| compound | system | functional | remark | result |
|---|---|---|---|---|
| the reaction MoOF4* + Si* → MoOF3* + SiF* on Mo(110) | - | optB88-vdW//rev-vdW-DF2 | this method puts whole depositions too far uphill | reaction energy E_rxn, non-interacting separate adsorbates -0.78 eV |
| H atom transfer from adsorbed CH3CH to the Si-terminated Mo5Si3(110) surface, leaving CH3C* | - | r2SCAN+rVV10//rev-vdW-DF2 | not checked against measurements | reaction energy E_rxn, non-interacting separate adsorbates -0.34 eV |
| OH-terminated wurtzite ZnO(0001) with a bridging hydroxyl density of 5.6 nm⁻² | reaction aniline → NHPh* + H* (by N-H scission), surface cell area 1.08 nm² | rev-vdW-DF2//r2SCAN+rVV10 | not checked against measurements; the polar slab has an unscreened field | final-state energy with products adsorbed, relative to reactants at infinite separation -1.02 eV |
| Si(100)-(2×1), with one H on each dimer atom | reaction SiH4 → SiH3* + H* (opening one of the surface's Si-Si bonds), 1.18 nm² cell | HSE06-D3(BJ)//r2SCAN+rVV10 | not checked against measurements | final-state energy with products adsorbed, relative to reactants at infinite separation -0.34 eV |
| amorphous SiOₓ with x = 1.5 (modelled as Si44O66) | reaction Si-Si + NH3 → Si-NH2 + H-Si of one molecule with one Si-Si bond, at one 2.42 Å bond picked for a low transition state, with the attacked Si bonded to 2 O and 2 Si, and the leaving Si to 2 O and 2 Si at angles of 102°, 111° and 117° to the bond | rev-vdW-DF2 on r2SCAN+rVV10 geometries | the same calculation in r2SCAN+rVV10 missed its lab check on reaction energies; the glass is a bond-switching model | ΔEr with respect to the isolated gas molecule and the empty glass host (exothermic if < 0) -1.06 eV |
| elementary step CH3CH* + * → CH3C* + H* on Ru(10-11) | - | RPBE//rev-vdW-DF2 | not checked against measurements | reaction energy E_rxn, non-interacting separate adsorbates -0.80 eV |
| CH4* → CH3* + H* on Hf/N-terminated HfN(100) | - | rev-vdW-DF2 | not checked against measurements; the program warned about an electronic state | reaction energy E_rxn, non-interacting separate adsorbates -0.18 eV |
| In2O3 with an amorphous structure | reaction In-O + HF → In-F + H-O of one molecule with one In-O bond, one scissile bond of 2.08 Å selected for a low-lying transition state, with 5 O around the target In and 3 In around the leaving O, whose other bonds are at 118° and 119° to it | PBE0-D3(BJ) on r2SCAN+rVV10 geometries | the same calculation in r2SCAN+rVV10 missed its lab check on reaction energies; a learned potential made the glass; other bonds change too; the search is unsure in glasses with a metal; the molecule falls apart with no barrier; the attacked bond doesn't fully break; the energy may include a settling of the glass | ΔEr with respect to the isolated gas molecule and the empty glass host (exothermic if < 0) -0.80 eV |